DFT results

Rh(100) with adsorbed CH$_3$C(O)$_2$CHC(O)O
functional: rev-vdW-DF2
shortest interfacial O–Rh bond, adsorbate O to surface Rh: 1.98 angstrom
shortest interfacial C–Rh bond, adsorbate C to surface Rh: 2.10 angstrom
longest C-C bond length in the adsorbate: 1.54 angstrom
longest C-O bond length in the adsorbate: 1.47 angstrom